Computed values

| Crystal | Symmetry | System | Functional | Remark | Result |
|---|---|---|---|---|---|
| wurtzite ZnO with Mg on 33.3% of the cation sites | - | (0001) film at +3% biaxial strain, one quasi-random Zn32Mg16O48 cell | DFT (PBEsol) | not checked against measurements | electromechanical coupling coefficient k_t² 29.0 % |
| amorphous In₂O₃ | - | H atom (neighbours In at 1.82 Å (which has 4 O), In at 2.03 Å (5 O); nearest O at 2.37 and 2.47 Å) at interstitial H (charge -1; as H on metal; nearest metals In at 1.8 Å, In at 2.0 Å, In at 2.5 Å, In at 3.3 Å and In at 3.7 Å) | LAK on r2SCAN geometries | such values missed their lab check, which had only other elements; a learned potential made the glass; usually not the lowest form at this charge | NQCC C_Q for ²H 0.051 MHz; EFG asymmetry parameter η 0.49 |
| wz-Ga₀.₇₅Sc₀.₂₅N with a cation-site Gd concentration of 12.5% | - | σ = 0, monodomain, single SQS configuration, Ga₃₀Sc₁₂Gd₆N₄₈ | r2SCAN+rVV10 | - | clamped-ion piezoelectric constant e33 -0.83 C/m2; internal-strain contribution to the piezoelectric constant e33 2.95 C/m2; clamped-ion elastic stiffness C33 340 GPa |
| the gas-phase dissociation BH3(CO) → BH3 + CO | - | - | PBE0-D3(BJ)//ωB97X-D3(BJ) | not checked against measurements | ΔE_diss(0 K) 1.42 eV |
| Ge(100)-(2×1), with one H on each dimer atom | - | etch step (*Ge)2(*GeH)GeH + HF(g) → (*Ge)(*GeH)GeHF + *GeH (HF breaking the Ge-Ge back bond), 1.28 nm² cell | transition-state theory on RPBE//r2SCAN+rVV10 | r2SCAN+rVV10 missed its lab check on barriers | base-10 logarithm of the reaction rate in s⁻¹ per unoccupied site, starting from the gaseous reactant at 1 Torr and 25 °C -24.2; base-10 logarithm of the reaction rate in s⁻¹ per unoccupied site, starting from the gaseous reactant at 1 Torr and 250 °C -12.5; base-10 logarithm of the reaction rate in s⁻¹ per unoccupied site, starting from the gaseous reactant at 1 Torr and 600 °C -6.1 |
| N₂H₄ adsorbed on the Rh(211) surface precovered with 9.4 × 10^14 NH/cm² | - | 1.07 nm² surface supercell | optB88-vdW//rev-vdW-DF2 | the same calculation in rev-vdW-DF2 missed its lab check on clean surfaces | adsorption energy E_ads (negative = bound) -0.77 eV; adsorption energy difference from the bare surface (positive if weaker) 0.99 eV |
| amorphous InZnO_x (In/Zn = 1/2) | - | O atom (bonded to 4 Zn; 2.65 Å from the defect) at an O vacancy holding one H (charge -1; as H on metal; the missing O was bonded to 1 In and 3 Zn; nearest metals In at 1.9 Å, Zn at 1.9 Å, Zn at 2.3 Å, Zn at 2.4 Å and Zn at 3.6 Å) | LAK on r2SCAN geometries | such values missed their lab check; a learned potential made the glass; it may ionize in a larger cell; metals trap two of the electrons, and in HSE06 such forms are almost never as stable as charge +1 | ¹⁷O C_Q -2.40 MHz |
| gas-phase dissociative electron attachment e⁻ + MgMe2 → MgMe + CH3⁻ | - | - | CCSD(T)//ωB97X-D3(BJ) | not checked against measurements | thermochemical threshold at 0 K 2.70 eV |
| paired Sr_Hf and V_O at the 180° DW on (010) in o-HfO₂ (Pca2_1) | - | tetragonal order retained and polar layers in registry across the DW, defect charge 0, sites (0, 0, 0) and (0.25, -0.25, 0.25) of the nonpolar reference cell, O site coordination 3, 1 pair/53 Å² of DW, DW propagation by intra-tetrahedral O displacement | r2SCAN on r2SCAN+rVV10 geometries | not checked against measurements | activation energy for motion of an equal area of pristine domain wall 0.282 eV |
| otherwise H-terminated Si(110) | - | reaction Si2Cl6(g) → Si2Cl5* + Cl* (dissociative adsorption) at two bonded surface atoms (bare Si and bare Si), 1.25 nm² surface cell | transition-state theory on HSE06-D3(BJ)//r2SCAN+rVV10 | r2SCAN+rVV10 missed its lab check on barriers | base-10 logarithm of the forward reaction rate (s⁻¹ per vacant site) for the gaseous reactant at 1 Torr and 400 °C 1.9; base-10 logarithm of the forward reaction rate (s⁻¹ per vacant site) for the gaseous reactant at 1 Torr and 600 °C 1.6; base-10 logarithm of the forward reaction rate (s⁻¹ per vacant site) for the gaseous reactant at 1 Torr and 800 °C 1.4; base-10 logarithm of the forward reaction rate (s⁻¹ per vacant site) for the gaseous reactant at 1 Torr and 1000 °C 1.3; log10(k/s⁻¹) from the adsorbed state at 400 °C 9.8; log10(k/s⁻¹) from the adsorbed state at 600 °C 10.3 |
| bare W(110) slab | - | reaction [CH2O]* + Hf(MeCp)2Me(OMe) → Me* + [CH2O]Hf(MeCp)2(OMe)* (Hf(MeCp)2Me(OMe) = methoxo(methyl)bis(methylcyclopentadienyl)hafnium) at a full inhibitor layer of trimethoxy(propyl)silane (bound by Si(nPr)(OMe)3 → SiC5H13O2* + CH2O* + ½ H2; 2.0 per nm²), 1.48 nm² supercell, gas pressure 10 Pa | transition-state theory on r2SCAN+rVV10 | not checked against measurements; from a constrained structure, not a true saddle; with estimated vibrations | base-10 logarithm of the Arrhenius A factor for reaction from the adsorbed precursor state in s⁻¹ at 250 °C 9.7; decadic logarithm of the rate coefficient in s⁻¹ for reaction out of the adsorbed state at 250 °C -6.3 |
| GaN(0001), with NH2 on three in four of the top Ga atoms and NH3 on the rest | - | band of the umbrella of NH3 bonded to Ga (3 modes per cell), 1.0 nm² cell | r2SCAN+rVV10 | the slab has an unscreened polarization field | intensity-weighted band center in the harmonic approximation 1270 cm⁻¹; harmonic frequency of the deuterated isotopologue (D replacing H) 960 cm⁻¹ |
| amorphous Si₃N₄, surface groups: 4.3 NH₂/nm² + 4.3 NH/nm² | - | reaction RuO4 → RuO4* (in which the surface's Si-N bond parts) at a full inhibitor layer of octylphosphonic acid (bound by OctPO3H2 + NH2* → PC8H18O3* + NH3; 4.3 per nm²), less one molecule per cell,, 1.16 nm² surface unit cell | HSE06-D3(BJ)//r2SCAN+rVV10 | not checked against measurements; a structure isn't fully relaxed; from a constrained structure, not a true saddle; its edge-sharing tetrahedra may be unusually reactive; its electronic state is in doubt; one patch of a glass that a learned potential made; other bonds change too; the reference layer relaxed to a lower form; the slab has a lower form | transition-state level, with the zero of energy at the separated reactants 4.88 eV; activation barrier from the adsorbed state 5.25 eV; ETS(inhibited) − ETS(uninhibited), each at its best site 4.33 eV |
| bare NiAl(110) following iodine adsorption, 13.0 × 10¹⁴ cm⁻² I added | - | removal of one surface atom as Ni(g), surface unit cell of 0.92 nm² | r2SCAN+rVV10 | not checked against measurements; a rebuilt layer, which a real surface needn't reach; an upper bound | lowest-energy removal cost among the sites examined, any ligands taken off the surface 3.72 eV |
| extra Mg atom in organosilicate glass (SiCOH) with CH₂ as a quarter of its bridges | - | charge state q = +1, electron chemical potential at midgap, average over the cells' most stable sites | HSE06 on r2SCAN geometries | not checked against measurements; the glass is a bond-switching model | solution energy relative to an isolated Mg atom -0.35 eV |
| monoclinic ZrO2 | P21/c | vacancy of Zr, net spin 1 μB at charge -3 and 0 μB at charge -4 | DFT (r2SCAN) | one charge is never the lowest (negative U) | ΔQ (-3/-4) 2.73 amu^½ Å; max. atomic displacement, -3/-4 0.28 Å |
| aqueous species Co(CH₃O₃S)(H₂O)₅⁺ | - | octahedral, quartet, ligand bound by 1 sulfuryl O; ligand, in any protonation state: methanesulfonate | B3LYP-D4/C-PCM with 12 explicit outer waters | - | mean bond length from Co to the ligand's sulfuryl O 2.184 Å; mean Co–O(water) bond distance 2.124 Å; number of hydrogen bonds donated to outer-sphere water molecules 8; no. of H-bonds accepted from outer H₂O 5 |
| ZnMe2 adsorbed on Si0.5Ge0.5(100)-(2×1), with one H on each dimer atom | - | molecular adsorption, coverage 0.82 nm⁻² | rev-vdW-DF2//r2SCAN+rVV10 | not checked against measurements; one random arrangement of the alloy; at best metastable, as a reacted form is lower in r2SCAN+rVV10 | adsorption energy (negative if bound) -0.33 eV |
| amorphous In-Ga oxide (In:Ga = 1:2) | - | In atom (bonded to 6 O; to 5 O without the defect; 3.58 Å from the defect) at interstitial H (charge -1; as a hydroxyl; nearest metals Ga at 2.3 Å, Ga at 2.5 Å, In at 2.7 Å, Ga at 2.9 Å and In at 3.1 Å) | HSE06 on r2SCAN geometries | such values missed their lab check, which had only other elements; a learned potential made the glass; metals trap two of the electrons, and in HSE06 such forms are almost never as stable as charge +1 | ¹¹⁵In nuclear quadrupole coupling constant (C_Q) -297 MHz |
| aqueous [La(OH)(H2O)7]²⁺ | - | dodecahedral, singlet | B3LYP-D4/C-PCM with no outer waters | - | oxygen–hydrogen bond length for the most positive hydrogen 0.970 Å; zero-point energy correction 459.0 kJ/mol; La coordination number 8 |
| Ru(0001) (clean surface) | - | N atom (bonded to 2 C and Ti, and to Ru of the surface; one of 3 alike) of intact adsorbed Ti(NMe2)4, areal coverage of 0.99 per square nanometer | r2SCAN ΔSCF on r2SCAN+rVV10 geometries | not checked against measurements | N 1s core-electron binding energy shift (ΔCEBE) referenced to N attached to 2 C and one Ti in gaseous Ti(N(CH3)2)4 after addition of the work function of the surface without adsorbates 0.86 eV; initial-state part of the N 1s shift (relative to N bonded to 2 C and Ti in gaseous Ti(NMe2)4, after adding the adsorbate-free surface's work function) 3.06 eV; final-state (screening) part of the N 1s shift (relative to N bonded to 2 C and Ti in gaseous Ti(NMe2)4, after adding the adsorbate-free surface's work function) -2.20 eV |
| gaseous Ga(MeCp)Me | - | name: methyl(methylcyclopentadienyl)gallium | binary-encounter-Bethe (BEB) theory on Hartree-Fock orbitals with an ωB97M-V threshold | not checked against measurements | σ_ion (total, electron impact, 8 eV) 0.223 Å²; σ_ion (total, electron impact, 10 eV) 1.13 Å²; σ_ion (total, electron impact, 12 eV) 2.26 Å²; σ_ion (total, electron impact, 15 eV) 4.05 Å²; σ_ion (total, electron impact, 20 eV) 8.15 Å²; σ_ion (total, electron impact, 30 eV) 14.1 Å² |
| gaseous C2F5Br | - | name: bromopentafluoroethane | ωB97M-V//ωB97X-D3(BJ) | - | vertical ionization energy 11.68 eV; AIE 11.23 eV |
| hydroxylated α-Al2O3(0001), with 15.3 bridging OH per nm² | - | reaction O-H* + SiH2(NEt2)2 → O-SiH2(NEt2)* + HNEt2 (first ligand exchange), 1.37 nm² cell | transition-state theory on HSE06-D3(BJ)//r2SCAN+rVV10 | r2SCAN+rVV10 missed its lab check on barriers | log10(k/s⁻¹) from the adsorbed state at 100 °C 5.5; log10(k/s⁻¹) from the adsorbed state at 200 °C 6.9; log10(k/s⁻¹) from the adsorbed state at 300 °C 7.8; log10(k/s⁻¹) from the adsorbed state at 400 °C 8.4 |
| hydroxylated anatase TiO2(001), with 4.7 terminal OH per nm², after adsorbing 1.6 HCl per nm² | - | removal of one surface atom as H2O(g), 1.28 nm² cell | RPBE//r2SCAN+rVV10 | not checked against measurements; an upper bound | lowest-energy removal cost among the sites examined, any ligands taken off the surface 0.29 eV |
| the gas-phase ion-pair formation e⁻ + GeCl3I → GeCl2I⁺ + Cl⁻ + e⁻ | - | - | B2GP-PLYP-D3(BJ)//ωB97X-D3(BJ) | not checked against measurements | thermochemical threshold at 0 K 8.22 eV |
| amorphous GaZnO_x (Ga/Zn = 1/1) | - | Ga atom (bonded to 4 O; 3.61 Å from the defect) at an O vacancy (charge 0; the missing O was bonded to 1 Ga and 3 Zn; nearest metals Ga at 1.6 Å, Zn at 1.8 Å, Zn at 2.5 Å, Zn at 2.7 Å and Ga at 3.6 Å) | LAK on r2SCAN geometries | such values missed their lab check; a learned potential made the glass | ⁷¹Ga NMR quadrupolar coupling parameter C_Q 26.0 MHz |
| adsorbed cyclic C(CH₂CH₃)(Si)CHCHCHCH on the NiSi(111) surface exposing both Ni and Si | - | - | rev-vdW-DF2 | - | Bader charge on the adsorbate (net) -1.00 e; ΔΦ (after minus before adsorption) at one adsorbate per 1.16 nm² -0.60 eV; upper end of the adsorbate's harmonic vibrational spectrum 3100 cm⁻¹ |
| one Mn atom on free-standing monolayer 1T-SnS2 with two S vacancies, one in each face and as close as they can be | - | - | RPBE on r2SCAN+rVV10 geometries | the same calculation in r2SCAN+rVV10 missed its lab check; a lower state that displaces an atom of the sheet isn't counted | maximum binding energy over all sites, relative to the free atom (positive = bound) 3.18 eV; relative energy of the deepest site (zero: adatom on pristine sheet) -0.35 eV |
| the gas-phase oxidative addition Ir(C2H4)(acac) + HCl → IrH(C2H4)(acac)Cl | - | acac: acetylacetonate | PBE0-D3(BJ)//ωB97X-D3(BJ) | the same calculation in ωB97M-V missed its lab check on transition metals' reaction enthalpies | ΔrH(298 K) -199.2 kJ/mol |
| gallium-doped 4H-SiC (P6_3mc) containing 1.0×10²¹ cm⁻³ of substitutional Ga_C (2.08% of that sublattice) | - | periodic neutral impurity centers of 3m symmetry, hexagonal site with a first shell of 4 Si, pristine r2SCAN lattice vectors, non-SOC calculation | TASK on r2SCAN geometries | not checked against measurements; another form is close in energy, and other methods may prefer it | EC(doped) − EC(undoped) with the host cores aligned 0.004 eV; remaining spectral weight at the bottom of the conduction band 97 %; Ga-projected weight of the conduction-band edge 2.5 %; minority-minus-majority spin splitting of the conduction band minimum (CBM) 0.013 eV |
| otherwise H-covered AlN(0001) | - | reaction NH2* + H* → NH3(g) (recombinative desorption) at two neighbouring top atoms (Al-NH2 and Al-H), H on three top atoms in four, 1.00 nm² cell | rev-vdW-DF2//r2SCAN+rVV10 | not checked against measurements; the surface rearranged as it relaxed | energy of reaction including desorption of the gaseous product 3.91 eV |